Simulation summary

r2SCAN ΔSCF predicts that Mg on Zn's site next to W on In's site in InGaZnO4 in P2/m (Ga and Zn ordered in rows, charge +3, on the In site with 6 O at 2.15 to 2.21 Å, atom: W with 6 O at 1.87 to 2.05 Å, part of the defect) (remark: such values missed their lab check, which had only other elements) has an initial-state component of the W 4f XPS chemical shift, referenced to tungsten substituting for gallium in the +3 charge state of -0.18 eV.